Computed values

[a collision-limit estimate on ωB97M-V//PBE0-D3(BJ)] gas-phase reaction PtF5 → PtF4 + F (remark: not checked against measurements; unsure, as CCSD(T) disagrees; spin-orbit coupling is treated only roughly): upper-bound log10 k(p→∞) at 200 °C, with k in s⁻¹ = 2.9, upper-bound log10 k(p→∞) at 300 °C, with k in s⁻¹ = 5.3, upper-bound log10 k(p→∞) at 400 °C, with k in s⁻¹ = 7.0
[a collision-limit estimate on ωB97M-V//PBE0-D3(BJ)] gas-phase reaction IrBr4 → IrBr3 + Br (remark: not checked against measurements; unsure, as CCSD(T) disagrees; a ground state's spin is unsure): upper-bound log10 k(p→∞) at 200 °C, with k in s⁻¹ = -1.2, upper-bound log10 k(p→∞) at 300 °C, with k in s⁻¹ = 1.9, upper-bound log10 k(p→∞) at 400 °C, with k in s⁻¹ = 4.1
[a collision-limit estimate on ωB97M(2)//PBE0-D3(BJ)] gas-phase reaction InCl2(SMe) → InCl2 + SMe (remark: not checked against measurements): upper-bound log10 k(p→∞) at 200 °C, with k in s⁻¹ = -12.0, upper-bound log10 k(p→∞) at 300 °C, with k in s⁻¹ = -6.6, upper-bound log10 k(p→∞) at 400 °C, with k in s⁻¹ = -2.9
[a collision-limit estimate on PBE0-D3(BJ)] gas-phase reaction BiMe2(NHtBu) → BiMe2 + NHtBu (remark: not checked against measurements): upper-bound log10 k(p→∞) at 200 °C, with k in s⁻¹ = -2.8, upper-bound log10 k(p→∞) at 300 °C, with k in s⁻¹ = 1.1, upper-bound log10 k(p→∞) at 400 °C, with k in s⁻¹ = 3.9